Simulation summary

α-cristobalite SiO2(101) with a surface Cl concentration of 4.9 × 10¹⁴ atoms/cm², etch step (*O)SiCl3 + HCl(g) → *OH + SiCl4(g) (HCl breaking the last Si-O back bond; once the site has reacted with 2 HCl), lateral cell size: 1.63 nm² by rev-vdW-DF2//r2SCAN+rVV10 (remark: r2SCAN+rVV10 missed its lab check on barriers) → energy barrier from the adsorbed reactants to the transition state 1.41 eV, E_TS (relative to separated reactants) 1.20 eV, reverse barrier height measured from the adsorbed product state 1.16 eV, overall activation energy (maximum energy rise from any state to any later state, desorption included) 1.41 eV
bare a-HfO2, etch step F2(g) → 2 F (together on 1 Hf), with the surface's Hf-O and O-O formed, and O-Hf parted (F2 breaking its F-F bond), in-plane supercell area: 1.19 nm2 by r2SCAN+rVV10 (remark: not checked against measurements; no saddle was found; one patch of a glass that a learned potential made) → activation barrier from the start of the path 0.00 eV
(2×1)-reconstructed Si(100) surface with each dimer atom capped by a single Cl, etch step (*Si)2(*SiCl)SiCl + HCl(g) → (*Si)2SiCl2 + *SiHCl (HCl breaking the Si-Si dimer bond; doped with As; As in place of a subsurface Si, two bonds from the site), lateral cell size: 1.18 nm² by HSE06-D3(BJ)//r2SCAN+rVV10 (remark: r2SCAN+rVV10 missed its lab check on barriers; a lower path may exist; a state is metallic, and so sensitive to the k-mesh; for very heavy doping, and the dopant's effect is uncertain by about 0.1 eV; its electronic state is in doubt) → energy barrier from the adsorbed reactants to the transition state 1.94 eV, E_TS (relative to separated reactants) 1.77 eV, E_a (reverse) 1.81 eV, overall activation barrier ΔE‡ (largest uphill difference between any state and a subsequent one) 1.94 eV
(2×1)-reconstructed Ge(100) surface with each dimer atom capped by a single H, etch step (*Ge)2(*GeH)Ge• + CH3Cl(g) → (*Ge)2(*GeH)GeCl + CH3(g) (the dangling bond taking Cl from CH3Cl), lateral cell size: 1.28 nm² by RPBE//r2SCAN+rVV10 (remark: r2SCAN+rVV10 missed its lab check on barriers; semilocal DFT tends to lower or remove radicals' barriers) → energy barrier from the adsorbed reactants to the transition state 0.34 eV, E_TS (relative to separated reactants) 0.53 eV, reverse barrier height measured from the adsorbed product state 0.28 eV, overall activation energy (maximum energy rise from any state to any later state, desorption included) 0.53 eV